Computed values

compound  system  method  remark  mean effective coordination number of Al  mean bond length of Al [Å]  mean Bader charge of Al [e]  mean number of cations bound to F  mean bond length of F [Å]  mean Bader charge of F [e]
6-cation-layer rutile (P42/mnm) TiO$_2$(110) slab in vacuum  2×1 in-plane supercell, bare slab, 1 Al replacing Ti plus 1 F replacing O in a 38 Å² cell, dopants one cation layer below the surface  r²SCAN+rVV10  not checked against measurements  5.9  1.921  2.53  3  2.140  -0.79